Formula	Symmetry	Theory	Remark	Total-energy difference E − E_Cmce [meV atom⁻¹]
Br	I4/mmm	PBEsol+D3	doubtful: it includes the strain energy of another functional's geometry	55.75
iron disilicide	I4/mmm	MACE-MPA-0 (machine-learned potential)	-	190.3
carbon diselenide	Pa-3	PET-OMat-S (machine-learned potential)	doubtful: it includes the strain energy of another functional's geometry	884.4
carbon disulfide	P63/mmc	LAK	doubtful: it includes the strain energy of another functional's geometry	1880